{"formula": "Ir9ZrHf2", "sg": "P4/mmm, #123", "case": "Pd_Ir defect (site 3 of 4), 11.1% Pd doping", "xc": "SCAN", "density of states within about 0.4 eV of the Fermi energy [states/eV per atom]": 0.655}
{"formula": "Ta4Nb2C3", "sg": "P31m", "case": "neutral Ta-on-Nb antisite, 27-atom cell", "xc": "r2SCAN", "density of states within about 0.4 eV of the Fermi energy [states/eV per atom]": 0.261}
{"formula": "Heusler InAu2Zr", "sg": "Fm-3m, #225", "case": "Zn_Au defect, site fraction 1/16", "xc": "r²SCAN+D3(BJ)-ATM", "density of states within about 0.4 eV of the Fermi energy [states/eV per atom]": 0.359}
{"formula": "AlZnLa", "sg": "P4/nmm, #129", "xc": "HSE06", "density of states within about 0.4 eV of the Fermi energy [states/eV per atom]": 0.630}